Simulation summary

According to HSE06 (partly with r²SCAN force constants) + T-matrix and Boltzmann transport, Ta on C's site in 3C-SiC in F-43m (charge +1, Ta relaxed off the site, no free-carrier scattering, 1e20 defects/cm³) (remark: the same calculation in r2SCAN missed its lab check on dopants that give free carriers; may not be converged in the phonon mesh; from a small supercell, whose images affect the defect strongly) has a lattice thermal conductivity at 300 K (with only the defect's mass change) of 172 W/(m K).